Simulation summary

HISS+SOC gives the (110) surface of TiIrCuAl (F-43m) (4.3 Å film) a work function of 4.36 eV.

r2SCAN meta-GGA gives the (001) surface plane of Ni₄S (nickel sulfide) (P-42₁c) (thickness t = 7.5 Å) a work function of 4.46 eV.

r2SCAN meta-GGA predicts that the (110) surface plane of Mn₂CoSn intermetallic (F-43m) (thickness t = 8.4 Å) has a work function of 4.38 eV.

v2-sregTM gives the (100) surface plane of HfPdCuSi₂ (hafnium palladium copper silicide) (I-4m2) (thickness t = 3.8 Å) a work function of 4.34 eV.

DFT (PBEsol) predicts that the (10-11) surface plane of MgFe₆Ge₄ (magnesium iron germanide) (R-3m) (thickness t = 4.2 Å) has a work function of 4.65 eV.

r2SCAN meta-GGA gives Te substituting for Br (next to 3 Mn) in a sheet of PbMn2Br6 (1 in 18) a work function of 5.81 eV.

r2SCAN meta-GGA gives the (110) surface plane of V₄WIr₅ intermetallic (P4/mmm) (thickness t = 7.7 Å) a work function of 4.88 eV.

HSE06 hybrid DFT predicts that the (001) surface plane of WNiSi (tungsten nickel silicide) (Pnma) (thickness t = 3.5 Å) has a work function of 4.26 eV.